DFT results

Calculations on WC-type niobium nitride with PBEsol yield a calculated density of 8.341 g cm⁻³, an average distance from each atom to its closest neighbor of 2.215 Å, an a of 2.934 Å, a length of lattice vector c of 2.855 Å and a mean Nb-site bond distance (CN = 6) of 2.215 Å. In experiments on it, a = 2.95 Å (WC type, Nb-rich limit of homogeneity range). In experiments on NbN (NaCl type, Fm-3m), the density is 8.4 g/cm³.
Calculations on monoclinic LuScSi₂O₇ [C2/m, no. 12] (C2 order with 67% unlike pairs) with SevenNet-0 (machine-learned potential) yield a Debye characteristic temperature from elastic data of 531.7 K.
Calculations on trigonal ordered SnS₁.₇₅Te₀.₂₅ [P3m1, no. 156] (-1.5% biaxial strain in the (0001) plane) with r²SCAN+D3(BJ) yield an average volume per atom of 24 A^3/atom.
With r2SCAN, we obtain for vacancy-ordered double perovskite potassium hexabromoplatinate (at 2 GPa) a calculated energy gap of 1.1 eV.
Calculations on a two-dimensional crystal of GaS (gallium(II) sulfide) (+1.5% uniaxial strain in its plane, at right angles to a shortest lattice vector) with PBE yield a conduction band minimum below the vacuum level of 4.0 eV.
Calculations on Sn2Ge3Se3Te2 [R3m] (-1.2% uniaxial strain along [010]) with PBE yield an average volume per atom of 28 A^3/atom.
With WC, we obtain for trigonal CsCu₃S₂ [P-3m1, no. 164] (-4.5% uniaxial strain along [1-100]) a direction-averaged hole mass mh (harmonic mean) of 0.671 m0.
Calculations on monoclinic TiSnP₂I₂ [Pm, no. 6] with PBE+D3(BJ) yield a calculated density of 5.213 g cm⁻³, an average distance from each atom to its closest neighbor of 2.608 Å, an a of 5.973 Å, a b lattice parameter of 3.781 Å, a length of lattice vector c of 6.807 Å and a β (conventional cell) of 92.07 deg.
With LDA, we obtain for trigonal GaAl₂N₃ [P3m1, no. 156] (P3m1 order with 33% unlike pairs) an average volume per atom of 11 A^3/atom.
Calculations on orthorhombic ordered Mo₀.₂₅W₀.₇₅S₂ [Imm2, no. 44] (+1.2% uniaxial strain along [001]) with PBE+D3(BJ) yield a maximum first-shell bond length around molybdenum of 2.417 Å and an average lateral strain of -0.200 %.
Calculations on InAl2GaN3Sb [P1] with SCAN yield a DOS near EF (about ±0.4 eV) of 0.130 states/eV per atom.
Calculations on trigonal InGaSbCl [P3m1, no. 156] (at 3 GPa) with LDA+SOC yield a calculated energy gap of 0.0 eV.
Calculations on tetragonal Ba₂SnNbO₆ [P4/mmm, no. 123] with PBE yield a ΔHf of -2.5 eV/atom.
With PET-MAD-S 1.6 (machine-learned potential), we obtain for orthorhombic SnPb₂S₃ [Immm, no. 71] (+3% biaxial strain in the (001) plane) a total energy per atom referenced to zero strain of 13.25 meV atom⁻¹ and an average in-plane stress (tensile positive) of 2.628 GPa.
With PBEsol+D3(BJ), we obtain for trigonal ordered ZnS₀.₅Se₀.₅ [P3m1, no. 156] (+4.5% uniaxial strain along [11-20]) a total energy per atom referenced to zero strain of 8.251 meV atom⁻¹ and a tension-positive uniaxial stress of 2.830 GPa.
With PBE, we obtain for wurtzite InP [P63mc] a K0 of 59 GPa. When InP (zincblende, F-43m) is measured, the bulk modulus is 72 GPa.